1. InBF4 (I41/amd): r2SCAN+rVV10 ΔH$_{f}$ -2.70 eV/atom
2. U2Ir2Ge3Sb (Immm): DFT-PBE ΔH$_{f}$ -0.39 eV/atom
3. CeCr2B6 (Immm): DFT-r2SCAN computed E$_{gap}$ 0.00 eV
4. Ta2W5C2 (I4/mmm): DFT-r2SCAN shear modulus G 159 GPa, Young's modulus (Y) 409 GPa
5. KBiHfS$_{4}$ (Pmm2, #25): r2SCAN+rVV10 ΔH$_{f}$ -1.30 eV/atom
6. Ti$_{2}$VC$_{2}$ (C2/c, #15): DFT-r2SCAN magnetization M 0.00 Bohr magnetons per atom
7. LaMo$_{2}$Re$_{2}$Si$_{2}$ (Cmmm, #65): DFT-r2SCAN V/N 18.1 Å³ per atom
8. Y3Mn2N5 (Immm): DFT-r2SCAN ΔH$_{f}$ -1.35 eV/atom